First-principles data

formula & space group & system & method & remark & result \\
\hline
amorphous InGaZnO$_{4}$ with a low mass density of 5.24 g cm⁻³ & - & 11 non-hydroxyl O atoms (those within 4 Å of the defect) at interstitial H (charge +1; as a hydroxyl; nearest metals Zn at 2.4 Å, In at 2.6 Å, In at 2.9 Å, In at 3.1 Å and Ga at 3.2 Å) & r2SCAN & not checked against measurements; a learned potential made the glass; without the cell's charged background, about 0.2 eV higher per unit of positive charge & average initial-state O 1s core-level binding energy shift relative to the same atoms in the defect-free structure 0.15 eV \\
hydrogen-free silicon oxycarbide glass with 9 atomic percent carbon (simulated as Si$_{42}$C$_{10}$O$_{64}$) & - & one N2 molecule, at one cell's lowest site, centred 3.24 Å from the nearest atom of the undisturbed glass, closest contact N to O 3.20 Å & rev-vdW-DF2 on r²SCAN+rVV10 geometries & not checked against measurements; the glass is a bond-switching model; for the intact gas, which may also react with the glass & incorporation energy E$_{inc}$ (free-gas reference, negative means bound) -0.29 eV \\
the gas-phase dissociative electron attachment e⁻ + Si(SiH3)F → Si(SiH3)⁻ + F & - & - & r²SCAN-D4//ωB97X-D3(BJ) & not checked against measurements & thermodynamic threshold (T = 0 K) 3.91 eV \\
amorphous MoO$_{3}$, OH coverage 4.1 nm⁻² (native MoOx model) & - & reaction Hf(OtBu)4 → Hf(OtBu)3* + OtBu* (Hf(OtBu)4 = tetrakis(tert-butoxo)hafnium), 1.46 nm² cell, gas at 10 Pa & transition-state theory on r²SCAN+rVV10 & this method missed its lab check on sticking probabilities; from a constrained structure, not a true saddle; one patch of a glass that a learned potential made; with estimated vibrations & log10 A (s⁻¹), reaction from the adsorbed state, 250 °C 14.8; log10 of the first-order rate constant for reaction of the adsorbed species, in s⁻¹, at 250 °C 11.4 \\
atomic O adsorbed on Ru(0001) precovered with 9.8 CO per nm² & - & 1.02 nm² cell & RPBE//rev-vdW-DF2 & the same calculation in rev-vdW-DF2 missed its lab check on clean surfaces & formation energy referenced to gas-phase H$_{2}$O and H$_{2}$ 0.42 eV; E$_{ads}$ − E$_{ads}$(clean surface), positive if weaker 0.60 eV \\
aq. reaction producing GeH(OH)(SiH$_{3}$)$_{2}$ + SiH$_{4}$ from H$_{2}$O + GeH(SiH$_{3}$)$_{3}$ & - & undissociated molecules at 1 mol/L in pure water, no explicit solvent & ωB97M-V/SMD//B3LYP-D4 & checked against only a few measurements & Δ$_{r}$G(25 °C) 6.5 kJ/mol; electronic reaction energy ΔE 24.3 kJ/mol \\
cubic In$_{4}$AsP$_{3}$ & P$\bar{4}$3m, No. 215 & substitutional boron impurity at the phosphorus site (BP), an ordered alloy, in the growth that favours it most, with chemical potentials relative to the elements of -0.28 eV for B and -0.7 eV for P & r²SCAN+rVV10 with HSE06 band edges & not checked against measurements & defect formation energy of the +2 charge state for E$_{F}$ at the valence band edge 4.05 eV; defect formation energy of the -1 charge state for E$_{F}$ at the valence band edge 3.58 eV; defect formation energy of the -2 charge state for E$_{F}$ at the valence band edge 4.17 eV; formation energy (E$_{F}$ = E$_{g}$/2) 3.01 eV \\
Y-doped layered hexagonal Al$_{0.75}$Sc$_{0.25}$N (8.33% of cation sites, layers held flat) & - & stress-free, one quasi-random Al32Sc12Y4N48 cell & r2SCAN & not checked against measurements & relative energy (wurtzite phase = 0) 132.9 meV per formula unit \\